{"compound": "Cr3GaB4", "space_group": "No. 47", "system": "+1.2% (001) biaxial strain", "method": "PBE+rVV10L", "near-Fermi-level density of states (DOS, window half-width ≈ 0.2 eV) [states/eV per atom]": 0.580, "energy difference ΔE with respect to the unstrained lattice [meV per atom]": 3.797, "mean in-plane normal stress in the tension-positive convention [GPa]": 5.919}
{"compound": "Ga2PBi", "space_group": "No. 160", "method": "r²SCAN", "near-Fermi-level density of states (DOS, window half-width ≈ 0.2 eV) [states/eV per atom]": 0.138}
{"compound": "LiAu2", "space_group": "No. 191", "method": "PBE+D3(BJ)", "near-Fermi-level density of states (DOS, window half-width ≈ 0.2 eV) [states/eV per atom]": 0.258, "mean carrier speed at the Fermi energy [10⁵ m/s]": 11.92}
{"compound": "Ru2Pt", "space_group": "P63/mmc", "method": "WC", "near-Fermi-level density of states (DOS, window half-width ≈ 0.2 eV) [states/eV per atom]": 1.143}
{"compound": "Pb2TiNbO6", "space_group": "No. 25", "method": "WC", "near-Fermi-level density of states (DOS, window half-width ≈ 0.2 eV) [states/eV per atom]": 0.241}
{"compound": "Mn2AuAl", "space_group": "No. 47", "method": "r²SCAN", "near-Fermi-level density of states (DOS, window half-width ≈ 0.2 eV) [states/eV per atom]": 0.603, "mean carrier speed at the Fermi energy [10⁵ m/s]": 3.853, "spin polarization near E_F [%]": -45.80, "maximum spin magnetic moment on a single atom [Bohr magnetons]": 3.557}
{"compound": "TiReGe", "space_group": "P-62m", "system": "+2% uniaxial strain along [11-20], other dimensions held", "method": "r²SCAN", "near-Fermi-level density of states (DOS, window half-width ≈ 0.2 eV) [states/eV per atom]": 0.215, "energy difference ΔE with respect to the unstrained lattice [meV per atom]": 6.627, "uniaxial tensile stress (negative in compression) [GPa]": 7.158}
{"compound": "Ga", "space_group": "Cmce", "system": "-3.6% biaxial strain in the (001) plane, other dimensions held", "method": "MS2", "near-Fermi-level density of states (DOS, window half-width ≈ 0.2 eV) [states/eV per atom]": 0.178}
{"compound": "Ge3C2", "space_group": "No. 44", "method": "optB86b-vdW", "near-Fermi-level density of states (DOS, window half-width ≈ 0.2 eV) [states/eV per atom]": 0.155}
{"compound": "CrSi2", "space_group": "Fm-3m", "method": "WC", "near-Fermi-level density of states (DOS, window half-width ≈ 0.2 eV) [states/eV per atom]": 0.892, "mean carrier speed at the Fermi energy [10⁵ m/s]": 3.869, "spin polarization near E_F [%]": -14.11, "maximum spin magnetic moment on a single atom [Bohr magnetons]": 1.973, "relative total energy (P6422 phase taken as zero) [meV per atom]": 573.0}
{"compound": "HfTaTi2Si4", "space_group": "Pmm2", "system": "at 6 GPa", "method": "RPBE", "near-Fermi-level density of states (DOS, window half-width ≈ 0.2 eV) [states/eV per atom]": 0.565}
{"compound": "PbSnO2S", "space_group": "P4/mmm", "system": "at 3 GPa", "method": "TPSS", "near-Fermi-level density of states (DOS, window half-width ≈ 0.2 eV) [states/eV per atom]": 0.027}